| compound | system | functional | remark | result |
|---|---|---|---|---|
| loss of one H atom from adsorbed CH3CH2I to the Ru(0001) surface, leaving CH2CH2I* and H*, at a fluorine precoverage of 11.8 atoms per nm² | 1.02 nm² cell | harmonic transition-state theory on r2SCAN+rVV10//rev-vdW-DF2 | the same calculation in rev-vdW-DF2 missed its lab check on clean surfaces' barriers; the barrier may be far too high, as the path may not begin at the reactant's lowest pose | log10 of the forward rate constant in s⁻¹ (200 °C) -5.0; log10 of the forward rate constant in s⁻¹ (300 °C) -2.1; log10 of the forward rate constant in s⁻¹ (400 °C) 0.0; log10 of the backward rate constant in s⁻¹ (300 °C, per site at unit coverages) 13.1; log10 of the reaction probability per collision from the gas (300 °C, if the layer doesn't block it) -6.9 |
| surface reaction MoF6* + Si* ⟶ MoF5* + SiF* over Si-terminated Mo3Si(110) with 8.9 nm⁻² of preadsorbed Si | 1.35 nm² cell | harmonic transition-state theory on rev-vdW-DF2 | this method missed its lab check on clean surfaces' barriers; the barrier may be far too high, as the path may not begin at the reactant's lowest pose; the barrier may be too low, as DFT didn't follow the whole path; DFT didn't follow the whole path; may be too fast, as any rise to the separated fragments isn't counted | log10 of the forward rate constant in s⁻¹ (200 °C, per site at unit coverages) 0.9; log10 of the forward rate constant in s⁻¹ (300 °C, per site at unit coverages) 3.1; log10 of the forward rate constant in s⁻¹ (400 °C, per site at unit coverages) 4.5 |